DFT results

We ran r²SCAN on an In atom (bonded to 5 O; 3.63 Å from the defect) at interstitial H (charge +1; as a hydroxyl; nearest metals Zn at 2.5 Å, Ga at 2.5 Å, Zn at 2.5 Å, Ga at 2.7 Å and Zn at 3.0 Å) in a-InGaZnO4 (low density, 5.53 g/cc) (remark: not checked against measurements; a learned potential made the glass; without the cell's charged background, about 0.2 eV higher per unit of positive charge; with the core hole its sign may differ) and found that its In 1s binding energy shift in the initial-state approximation, relative to the In mean in the pristine film is 0.50 eV and its initial-state chemical shift of the In 1s XPS binding energy from the same atom's defect-free value is 0.11 eV. When the reaction [C4H9O3P]H* + Ru(EtCp)(dmpd) → [C4H9O3P]Ru(EtCp)* + Hdmpd (Ru(EtCp)(dmpd) = (2,4-dimethylpentadienyl)(ethylcyclopentadienyl)ruthenium) at a full inhibitor layer of butylphosphonic acid (bound by BuPO3H2 + OH* → PC4H10O3* + H2O; 3.4 per nm²), less one molecule per cell, on amorphous SiO2 with 4.1 OH/nm² (1.45 nm² cell, gas at 10 Pa) is calculated with transition-state theory on HSE06-D3(BJ)//r2SCAN+rVV10 (remark: not checked against measurements; from a constrained structure, not a true saddle; one patch of a glass that a learned potential made; the slab has a lower form; with estimated vibrations), the Arrhenius activation energy of the reaction from the adsorbed state at 250 °C is 1.09 eV, the lg(k/s⁻¹) for the reaction starting from the adsorbed state, 250 °C is 2.9, the log10(k_−1/s⁻¹) for the reverse step at 250 °C is 3.1 and the log10 of the reaction probability at 250 °C is -7.6.